Simulation summary

With PBEsol, we obtain for cobalt carbodiimide in P63/mmc, #194 a density of electronic states g(E) within roughly 0.4 eV on either side of the Fermi level of 0.433 states/eV per atom and a highest Gamma-point phonon wavenumber of the calculated cell of 1935 cm-1.

With optB86b-vdW, we obtain for Rh2IrW in Cmcm, #63 a density of electronic states g(E) within roughly 0.4 eV on either side of the Fermi level of 0.698 states/eV per atom and an E_mix (ref. WIr3 and WRh3, both P63/mmc) of -7.988 meV per atom.

Calculations on TaNbGeSi3 in P4mm with HSE06 yield a density of electronic states g(E) within roughly 0.4 eV on either side of the Fermi level of 0.235 states/eV per atom.

Calculations on NiIrWSi3 in Pmm2, #25 with SG4 yield a density of electronic states g(E) within roughly 0.4 eV on either side of the Fermi level of 0.585 states/eV per atom.

Calculations on rock-salt AlAs in Fm-3m with PBEsol yield a density of electronic states g(E) within roughly 0.4 eV on either side of the Fermi level of 0.377 states/eV per atom.

With r2SCAN+rVV10, we obtain for Pt5S3Se5Te2 in P3m1, #156 (-2% biaxial strain parallel to (0001)) a density of electronic states g(E) within roughly 0.4 eV on either side of the Fermi level of 0.218 states/eV per atom.

With r2SCAN+SOC, we obtain for WTa2N3 in P-62c, #190 a density of electronic states g(E) within roughly 0.4 eV on either side of the Fermi level of 0.343 states/eV per atom.

With PBEsol, we obtain for Hf3Mo2WN6 in R32 a density of electronic states g(E) within roughly 0.4 eV on either side of the Fermi level of 0.424 states/eV per atom and a highest Gamma-point phonon wavenumber of the calculated cell of 632.3 cm-1.

Calculations on ScFe2WN in P4/mmm, #123 with optB88-vdW yield a density of electronic states g(E) within roughly 0.4 eV on either side of the Fermi level of 0.837 states/eV per atom and a largest local magnetic moment (spin contribution) of 1.727 Bohr magnetons.

Calculations on Zn4OTe3 in P-43m with r2SCAN yield a density of electronic states g(E) within roughly 0.4 eV on either side of the Fermi level of 0.256 states/eV per atom.

With BLYP, we obtain for AlZn2Ti3 in P2/m, #10 a density of electronic states g(E) within roughly 0.4 eV on either side of the Fermi level of 0.948 states/eV per atom.

With r2SCAN, we obtain for GaInMn6C2 in Fm-3m, #225 a density of electronic states g(E) within roughly 0.4 eV on either side of the Fermi level of 0.487 states/eV per atom, a spin polarization P close to the Fermi level of -35.21 %, a highest Gamma-point phonon wavenumber of the calculated cell of 627.3 cm-1, a largest local magnetic moment (spin contribution) of 3.197 Bohr magnetons and an E_mix (ref. Mn3InC and Mn3GaC, both Pm-3m) of 6.989 meV per atom.

Calculations on InY5 in P4/mmm, #123 with PBEsol yield a density of electronic states g(E) within roughly 0.4 eV on either side of the Fermi level of 1.283 states/eV per atom and a highest Gamma-point phonon wavenumber of the calculated cell of 162.3 cm-1.

Calculations on InMgPt in F-43m, #216 with WC yield a density of electronic states g(E) within roughly 0.4 eV on either side of the Fermi level of 0.432 states/eV per atom.

With optPBE-vdW, we obtain for Y6P3TeS2 in C2/m (+3.38% shear strain between [100] and [010]) a density of electronic states g(E) within roughly 0.4 eV on either side of the Fermi level of 0.351 states/eV per atom, a strain energy of 4.633 meV per atom and a shear stress of 1.854 GPa.

Calculations on ZrTa2Si3C6 in P3m1, #156 with PBEsol yield a density of electronic states g(E) within roughly 0.4 eV on either side of the Fermi level of 0.316 states/eV per atom.

With r2SCAN, we obtain for Zr8SnGe3 in I4mm a density of electronic states g(E) within roughly 0.4 eV on either side of the Fermi level of 0.706 states/eV per atom, a highest Gamma-point phonon wavenumber of the calculated cell of 257.3 cm-1 and an E_mix (ref. Zr2Ge and Zr2Sn, both P4/nmm) of 18.00 meV per atom.

Calculations on Ni6Zr2HfSc3 in C2/m, #12 (+2% equibiaxial strain in (001), other strain components zero) with PBEsol yield a density of electronic states g(E) within roughly 0.4 eV on either side of the Fermi level of 0.904 states/eV per atom, a strain energy of 10.99 meV per atom and a mean in-plane stress (negative in compression) of 5.338 GPa.

With r2SCAN-L, we obtain for spinel Ti2MgO4 (uniaxial [001] strain of +2%) a density of electronic states g(E) within roughly 0.4 eV on either side of the Fermi level of 0.628 states/eV per atom, a strain energy of 1.821 meV per atom and a σ (uniaxial, tension positive) of 2.997 GPa.

Calculations on Zr4SiGe in Imma, #74 with GAM yield a density of electronic states g(E) within roughly 0.4 eV on either side of the Fermi level of 0.691 states/eV per atom.

With N12, we obtain for Cu2Ni3Lu in P6/mmm, #191 a density of electronic states g(E) within roughly 0.4 eV on either side of the Fermi level of 0.761 states/eV per atom.

With SOGGA11, we obtain for zinc blende SnGe a density of electronic states g(E) within roughly 0.4 eV on either side of the Fermi level of 0.091 states/eV per atom and a highest Gamma-point phonon wavenumber of the calculated cell of 231.1 cm-1.

Calculations on Zn2LaMg2 in Fmmm, #69 with vdW-DF3-opt2 yield a density of electronic states g(E) within roughly 0.4 eV on either side of the Fermi level of 0.789 states/eV per atom.

With HSE06, we obtain for BiGaS2 in P2/c, #13 a density of electronic states g(E) within roughly 0.4 eV on either side of the Fermi level of 0.091 states/eV per atom.

With LDA, we obtain for TaVNi6 in Cmmm a density of electronic states g(E) within roughly 0.4 eV on either side of the Fermi level of 0.625 states/eV per atom and an E_mix (ref. TaNi3 and VNi3, both I4/mmm) of 13.11 meV per atom.

With MS-B86bl, we obtain for rock salt vanadium carbide in Fm-3m, #225 a density of electronic states g(E) within roughly 0.4 eV on either side of the Fermi level of 0.545 states/eV per atom.

With r2SCAN, we obtain for AlB2-type scandium diboride in P6/mmm, #191 a density of electronic states g(E) within roughly 0.4 eV on either side of the Fermi level of 0.270 states/eV per atom.

With r2SCAN+rVV10, we obtain for Al2TeSe in C2 a density of electronic states g(E) within roughly 0.4 eV on either side of the Fermi level of 0.372 states/eV per atom.

Calculations on RhPt3 in Pm-3m, #221 with r2SCAN yield a density of electronic states g(E) within roughly 0.4 eV on either side of the Fermi level of 1.533 states/eV per atom and a highest Gamma-point phonon wavenumber of the calculated cell of 211.9 cm-1.

With r2SCAN, we obtain for Mo3Ti in Immm, #71 a density of electronic states g(E) within roughly 0.4 eV on either side of the Fermi level of 0.778 states/eV per atom and a highest Gamma-point phonon wavenumber of the calculated cell of 298.1 cm-1.

With r2SCAN, we obtain for Ru4CaSr3P4 in I4mm, #107 a density of electronic states g(E) within roughly 0.4 eV on either side of the Fermi level of 0.508 states/eV per atom and a highest Gamma-point phonon wavenumber of the calculated cell of 389.8 cm-1.

With LDA, we obtain for SnGe8Pb3 in Pmm2, #25 (P = 0.5 GPa) a density of electronic states g(E) within roughly 0.4 eV on either side of the Fermi level of 0.170 states/eV per atom.